Computed values

Task: estimate the DFT-PBEsol result for Y3AlO6 in Cm.
Answer: density 4.575 g/cm3, average distance from each atom to its closest neighbor 2.018 Å, cell parameter a 11.84 Å, b 3.370 Å, cell length c 7.344 Å and interaxial angle β in the conventional cell 105.2 deg

Task: estimate the DFT-PBEsol result for GaN (gallium mononitride) in R-3m.
Answer: computed band gap 0.8 eV
As measured, GaN (2H, P63mc) has a band gap of 3.4 eV.

Q: What does DFT-PBEsol give for a two-dimensional (2D) nanosheet of Bi<sub>2</sub>Te<sub>3</sub> (dibismuth tritelluride)?
A: The average distance from each atom to its closest neighbor is 2.976 Å, the thickness d from the bottommost to the topmost atom is 6.553 Å, the cell parameter a is 4.339 Å, the b is 10.73 Å and the d<sub>avg</sub> (Bi site to first-shell neighbours) is 3.122 Å.

Task: estimate the DFT-r2SCAN result for NbZrMo2Si8 in Amm2.
Answer: volume 15 Å^3/atom

Q: What does DFT-PBEsol give for ordered In<sub>0.5</sub>Ga<sub>0.5</sub>As in P3m1 (remark: doubtful)?
A: The elastic stiffness c44 is 26.40 GPa, the polycrystalline Poisson's ratio ν (Hill average) is 0.282, the calculated Vickers hardness (empirical relation) is 4.632 GPa, the longitudinal sound velocity v<sub>l</sub> (polycrystalline) is 4.307 km/s, the transverse elastic wave velocity in the polycrystal is 2.371 km/s and the Debye temperature (elastic) is 267.5 K.

Q: What does Tersoff (force field) give for GeSi<sub>5</sub> in C2/m (-0.5% uniaxial strain along [001])?
A: The strain energy is 0.265 meV atom⁻¹ and the uniaxial tensile stress (negative in compression) is -0.834 GPa.

Q: What does DFT-PBE give for BaAl<sub>2</sub>HfO<sub>6</sub> (barium aluminum hafnium oxide) in R32 (at 12 GPa)?
A: The relative volume change is -6.379 %.

Task: estimate the DFT-HSE06 result for HfPtSe<sub>4</sub> (hafnium platinum selenide) in P2/m.
Answer: computed band gap 0.5 eV

Task: estimate the DFT-PBE result for Ni2HgSi in P4/mmm (at 4 GPa).
Answer: lowest Γ-point phonon frequency excluding acoustic modes (imaginary reported as negative) 67.71 cm-1

Q: What does HSE03 give for ordered Si<sub>0.5</sub>Ge<sub>0.5</sub> in Imm2?
A: The computed band gap is 0.8 eV.
In experiments on Si0.5Ge0.5 (alloy, amorphous), the optical gap is 1.43 eV (film, hydrogenated a-Si,Ge:H, about 50 at.% Ge, magnetron sputtered, Tauc plot).

Task: estimate the MACE-MPA-0 (machine-learned potential) result for RuCo<sub>2</sub>NiSi<sub>4</sub> (ruthenium cobalt nickel silicide) in R-3m.
Answer: elastic stiffness c44 27.95 GPa, polycrystalline Poisson's ratio ν (Hill average) 0.429, longitudinal sound velocity v<sub>l</sub> (polycrystalline) 6.271 km/s, transverse elastic wave velocity in the polycrystal 2.212 km/s and Debye temperature (elastic) 333.9 K

Q: What does PET-MAD-S 1.6+D3(BJ) (machine-learned potential) give for PbSi<sub>2</sub>C<sub>3</sub> in Imm2 (+1.6% uniaxial strain along [010]) (remark: without LO-TO splitting)?
A: The highest Γ-point phonon frequency is 832 cm-1.

Task: estimate the SevenNet-0 (machine-learned potential) result for Ni<sub>3</sub>SeO<sub>6</sub> in R3 (remark: not the ground state).
Answer: bulk modulus B<sub>0</sub> 153 GPa

Task: estimate the DFT-r2SCAN result for alpha-Ti in P63/mmc (+1.8% shear strain between [0001] and [1-100]).
Answer: lowest Γ-point phonon frequency excluding acoustic modes (imaginary reported as negative) 147.5 cm-1

Task: estimate the PBE+U result for tetragonal BiCrVO6 in P4_2nm, No. 102.
Answer: net spin moment 0.0 μB/atom

Task: estimate the PBE+U result for Li<sub>8</sub>VO<sub>6</sub> (lithium vanadium oxide) in R-3.
Answer: computed band gap 0.0 eV